Calculated properties

| Compound | Space group | Case | Theory | Remark | Result |
|---|---|---|---|---|---|
| Ba2Y2O5 | C2/m | O vacancy, site 2a at 0 0 0, in the growth that favours it most | r2SCAN with HSE06 band edges | further charges may be stable | formation energy at the VBM for charge state +2 -5.59 eV; formation energy at the VBM for charge state +1 -2.82 eV; formation energy at the VBM for charge state 0 0.96 eV |
| SrAl2Ge2 | P-3m1 | (0001) surface, ending in half a plane of Sr over Ge | r²SCAN | - | specific surface energy 1.01 J/m² |
| monoclinic ordered Hf₀.₅Zr₀.₅O₂ | #7 | Mg_Hf-Y_Hf, long-range-ordered alloy | r²SCAN | Mg_Hf–Y_Hf can rearrange into a lower defect; the host may rearrange around Mg_Hf(+1); a lower state of Mg_Hf(+1) may be missing | E_bind for (Mg_Hf-Y_Hf)⁰ formed from Mg_Hf⁺¹ + Y_Hf⁻¹ (> 0 is attractive) 1.01 eV |
| xenotime-type ScAsO₄ | - | Mg_Sc | r2SCAN with HSE06 band edges | - | (0/−1) charge transition level above the VBM 1.10 eV; (0/−1) charge transition level below the CBM 4.90 eV |
| rhombohedral TlCdN₃O₆ | #146 | Cd_Tl, chemical potential limit: equilibrium with host decomposition phases | r2SCAN with HSE06 band edges | - | formation energy at the VBM for charge state +1 -0.28 eV; formation energy at the VBM for charge state 0 2.31 eV; formation energy at the VBM for charge state -1 5.10 eV |
| forsterite (Mg₂SiO₄) | - | neutral V_Si, in the silicon-rich limit | r²SCAN | - | E_form 13.72 eV |
| Zn2AlO2N | Cmc21 | F on O's site, in equilibrium with the phases into which the crystal would decompose | r2SCAN with HSE06 band edges | - | formation energy at the VBM for charge state +1 -1.77 eV; formation energy at the VBM for charge state 0 1.50 eV |
| Li7NbO6 | R3 | W on Nb's site | HSE06 | The perfect crystal gains by a distortion that a defect or a carrier set off in another calculation, so it is probably unstable at 0 K, and these numbers are for the undistorted form | (+1/0) charge transition level above the VBM 3.72 eV; (+1/0) charge transition level below the CBM 1.64 eV; (0/−1) charge transition level above the VBM 4.65 eV; (0/−1) charge transition level below the CBM 0.71 eV |
| infinite-layer NiLaO₂ | - | neutral V_Ni, in the nickel-rich limit | r2SCAN+U | - | E_form -0.36 eV |
| orthorhombic CaZrO3 | Pnma | (001) surface, ending in 2 O over O, from the bulk band edges | HSE06 | - | conduction band minimum below the vacuum level 1.40 eV |
| baddeleyite-type HfO₂ | - | Ca_Hf-Ti_Hf | PBE0 | the host may rearrange around Ca_Hf–Ti_Hf(+1); the host may rearrange around Ca_Hf–Ti_Hf(0) | (+1/0) charge transition level above the VBM 0.77 eV |
| spinel In₂ZnO₄ | #227 | neutral V_O, in the oxygen-rich limit | r²SCAN | - | unrelaxed defect formation energy 4.53 eV; total magnetic moment change ΔM 0.0 Bohr magnetons |
| (011) orthorhombic Ag₂SiO₃ surface | #19 | outermost layer a half-occupied layer of Ag, subsurface Ag | r²SCAN | - | directionally averaged tensile surface stress -0.7 N/m |
| Bi4Ti3O12 | Pc | self-trapped hole | r²SCAN | - | polaron self-trapping energy 0.35 eV; E_t − E_v 0.97 eV; lattice distortion energy 0.62 eV |
| (011) monoclinic ordered Ga₀.₇₅Al₀.₂₅N surface | #6 | outermost layer GaAlN₂, subsurface Ga₂N₂, from the bulk band edges | HSE06 | - | VBM depth below vacuum 6.43 eV |
| SrSi0.375Ge0.625O3 | C2/c | random alloy | r²SCAN | - | average volume per atom 15.6 Å³/atom |
| (101) tetragonal SnIn₂ZnP₄ surface | #121 | outermost layer a half-occupied layer of Zn, subsurface P, from the bulk band edges | HSE06 | - | conduction band minimum below the vacuum level 4.07 eV |
| orthorhombic Sc₂Cu₂O₅ | #33 | - | r²SCAN | - | computed VBM–CBM gap 1.35 eV |
| (101̄0) swedenborgite Be₄NaSbO₇ surface | - | outermost layer a half-occupied layer of O, subsurface NaBeSbO, from the bulk band edges | r²SCAN | - | conduction band minimum below the vacuum level 2.80 eV |
| α-quartz SiO₂ | - | N_O-Cuᵢ | PBE0 | - | E_bind for (N_O-Cuᵢ)⁺² formed from N_O⁰ + Cuᵢ⁺² (> 0 is attractive) 0.79 eV; E_bind for (N_O-Cuᵢ)⁺¹ formed from N_O⁰ + Cuᵢ⁺¹ (> 0 is attractive) 1.47 eV; E_bind for (N_O-Cuᵢ)⁰ formed from N_O⁻¹ + Cuᵢ⁺¹ (> 0 is attractive) 2.32 eV |
| triclinic Ga₂₇As₂₆N | #1 | O_N, at the chemical potential limit most favorable to the defect | r2SCAN with HSE06 band edges | - | formation energy at the VBM for charge state +1 0.16 eV; formation energy at the VBM for charge state -1 1.77 eV |
| (100) antiperovskite Sr₃GeO surface | #62 | outermost layer 2 Sr, subsurface Ge | r2SCAN+rVV10 | - | surface LUMO depth below the bulk conduction band minimum 0.47 eV; directionally averaged tensile surface stress 0.8 N/m |
| monoclinic SiSe₂ | #14 | Br_Se, atomic position 4e: 0.28, 0.03, 0.62 | r2SCAN+rVV10 with HSE06 band edges | - | (+1/−1) charge transition level above the VBM 1.86 eV; (+1/−1) charge transition level below the CBM 1.23 eV |
| tetragonal Zn₂GeSiP₄ | #82 | Ge_Zn, 2a (0, 0, 0) | r2SCAN with HSE06 band edges | further charges may be stable | number of unpaired spins in charge state +2 0.00; number of unpaired spins in charge state +1 1; number of unpaired spins in charge state 0 0.00 |